- quadruple perovskite SmCu3Fe4O12: DFT-r2SCAN antiferromagnetic ordering temperature in the absence of 4f moments 593 K, TMF (4f moments excluded) 820 K, θCW without 4f moments -855 K, total magnon bandwidth W_mag 97 meV, maximum magnon velocity 30 km s⁻¹